Calculated properties

We ran r²SCAN + spin-orbit coupling on holes in InBiS$_{2}$ (C2/c) (remark: The undoped crystal's own electrons and holes change the coefficient by 10 μV/K or more up to 10²¹ per cm³ at 300 K, up to 10²¹ at 600 K and up to 10²¹ at 900 K, and the second set's often at heavier doping and lower temperature too. Those values, of which some even have their sign reversed, hang on the overlap, and on giving electrons and holes the same relaxation time. r2SCAN can close a real gap. HSE06 gives these bands no gap) and found that its Seebeck coefficient at 300 K (doping 1e+18 per cm³) is -1 μV/K, its Seebeck coefficient at 300 K (doping 1e+19 per cm³) is -1 μV/K and its Seebeck coefficient at 300 K (doping 1e+21 per cm³) is -3 μV/K.
We ran r²SCAN on yttrium disulfide (P2$_{1}$/c) and found that its hole polaron mass is 0.51 m_e.
When NbCoIrZn (F-43m) is calculated with r²SCAN, the Curie Weiss temperature is 119 K.
When VCoTlS$_{3}$ (P2$_{1}$/m) is calculated with r²SCAN shifted to the HSE06 gap, the refractive index at 589 nm (at 30° from a) is 3.25, the refractive index at 589 nm (along b) is 3.41 and the refractive index at 589 nm (at 52° from c) is 3.27.
We ran r²SCAN on Tb$_{2}$SrS$_{4}$ (Pnma) and found that its hole polaron mass is 1.8 m_e.
We ran r²SCAN+rVV10 on Hg$_{2}$PbTl$_{2}$Se$_{4}$ (C2/m) and found that its quadrupole coupling size (Hg) is 205 MHz and its highest NQR line (Hg) is 107 MHz.
When CuIr$_{2}$Hf (P4/mmm) is calculated with r²SCAN, the field gradient Vzz (Hf) is -9.06 ×10²¹ V/m², the quadrupole coupling size (Hf) is 738 MHz, the highest NQR line (Hf) is 158 MHz, the field gradient Vzz (Ir) is 12.3 ×10²¹ V/m² and the field gradient's asymmetry (Ir) is 0.70.
When AuPd$_{5}$Fe$_{6}$ (Immm) is calculated with r²SCAN + spin-orbit coupling, the magnetic anisotropy constant is 1.39 MJ/m³, the magnetic anisotropy energy is 0.24 meV per magnetic atom, the magnetic anisotropy field is 2.4 T, the magnetic hardness parameter is 0.92 and the bound on the energy product is 415 kJ/m³.
We ran r²SCAN with HSE06 band edges on Ge on the Si site in Ca$_{2}$GeSiN$_{4}$ (I-4) (in equilibrium with the host's decomposition products) (remark: further charges may be stable) and found that its formation energy with Fermi level in mid gap is 0.00 eV.
We ran r²SCAN on BiZn2VO6 (P-1) and found that its hole polaron mass is 15 m_e.
We ran r²SCAN + spin-orbit coupling on SnZrCrO$_{6}$ (P4$_{2}$nm) and found that its orbital moments (spins along a, Cr) is -0.030 μB.
When FeHfGe (P4/nmm) is calculated with r²SCAN + spin-orbit coupling, the magnetic anisotropy constant is -1.27 MJ/m³ and the magnetic anisotropy energy is -0.38 meV per magnetic atom.
When AuRhMg$_{2}$ (P4/mmm) is calculated with r²SCAN, the field gradient Vzz (Au) is -22.4 ×10²¹ V/m², the field gradient's asymmetry (Au) is 0.00, the quadrupole coupling size (Au) is 296 MHz and the highest NQR line (Au) is 148 MHz.
When ScCo$_{2}$/4H-SiC (0001) is calculated with r²SCAN, the interface energy is 1.33 J/m².
We ran r²SCAN on GaMnSc (Imma) (remark: With all its spins parallel, the crystal lies 35 meV per spin above this order in r2SCAN, which is far less than in the model. So its spins don't follow the model, and none of these values can be relied on) and found that its Neel temperature is 399 K, its mean field temperature is 714 K, its Curie Weiss temperature is -789 K and its fastest magnon speed is 53 km/s.
We ran r²SCAN on Zn$_{4}$FeZr (F-43m) and found that its mean spins by Hirshfeld partitioning (Fe) is 2.47 μB.
We ran HSE06 + spin-orbit coupling on holes in Cu$_{2}$BaO$_{4}$ (I4$_{1}$/a) and found that its highest power factor over relaxation time (300 K) is 21 ×10¹⁰ W/(m K² s), its highest power factor over relaxation time (600 K) is 23 ×10¹⁰ W/(m K² s) and its highest power factor over relaxation time (900 K) is 23 ×10¹⁰ W/(m K² s).
When the 193Ir Mössbauer spectrum of SrRhIrGa2 (I-4m2) is calculated with r²SCAN, the quadrupole splitting (Ir) is 3.79 mm/s, the field gradient Vzz (Ir) is 24.5 ×10²¹ V/m² and the field gradient's asymmetry (Ir) is 0.00.
We ran r²SCAN on the 189Os Mössbauer spectrum of OsHg$_{2}$F$_{8}$ (P-1) and found that its quadrupole coupling (Os) is 12.29 mm/s, its field gradient Vzz (Os) is 17.3 ×10²¹ V/m² and its field gradient's asymmetry (Os) is 0.56.
When Hf2Cr3Fe (C2/m) is calculated with r²SCAN, the elastic constant (C22) is 136 GPa.
We ran HSE06 + spin-orbit coupling on holes in InCl3 (C2/m) and found that its highest power factor over relaxation time (300 K) is 22 ×10¹⁰ W/(m K² s), its highest power factor over relaxation time (600 K) is 29 ×10¹⁰ W/(m K² s) and its highest power factor over relaxation time (900 K) is 31 ×10¹⁰ W/(m K² s).
We ran r²SCAN on PtRhW$_{2}$ (Cmmm) and found that its field gradient Vzz (W) is 5.24 ×10²¹ V/m², its field gradient's asymmetry (W) is 0.08, its field gradient Vzz (Pt) is -14.4 ×10²¹ V/m² and its field gradient's asymmetry (Pt) is 0.77.
We ran r²SCAN shifted to the HSE06 gap on NpBiY$_{2}$O$_{8}$ (Cmmm) and found that its refractive index at 589 nm is 1.63.
When Zn$_{2}$PbBaF$_{8}$ (I-4) is calculated with HSE, the calculated least direct gap is 6.55 eV.